Calculations on MgS2O7 (P-1) with r2SCAN yield an average linear CTE at 200 K of 7.1 ppm/K, an average linear CTE at 300 K of 8.8 ppm/K, an average linear CTE at 400 K of 9.8 ppm/K, an average linear CTE at 500 K of 10.4 ppm/K, an average linear CTE at 700 K of 11.0 ppm/K and an average linear CTE at 1000 K of 11.5 ppm/K.
Calculations on MgTiTeO6 (P-31c, trigonal) (at 600 K) with r2SCAN yield a cutoff frequency for 50% of the phonon heat transport of 75 1/cm and a cutoff frequency for 90% of the phonon heat transport of 235 1/cm.